Simulation summary

[r2SCAN ΔSCF on HSE06 geometries] coherently strained Al0.25Ga0.75N on GaN(0001), N atom (bonded to 1 Al at 1.87 Å and 3 Ga at 1.93 to 1.99 Å; 3.3 Å from the defect's centre; 1.1 Å into the Al0.25Ga0.75N from the interface at the Ga face (0001) of GaN) at an N vacancy (charge -1; 1.6 Å into the GaN from the interface at the Ga face (0001) of GaN) in a stack (remark: atoms' shifts narrowly missed their lab check; one small model of the interface; the alloy is an ordered stand-in): XPS binding-energy shift of N 1s from the same atom's defect-free value = -0.72 eV